DFT results

crystal  theory  remark  result
Fm-3m Cu(100) on P21/c ZnAs2(100)  r²SCAN+rVV10  -  shortest nearest-neighbor distance across the interface 2.38 angstrom; interfacial dipole shift 0.352 eV
Ac (111)/RbLuSe2 (0001) interface  r²SCAN+rVV10 with HSE06 band edges  this method failed a lab check: a barrier's change between two metals on one substrate  barrier height ΦBn 2.58 eV; barrier height ΦBp 0.0722 eV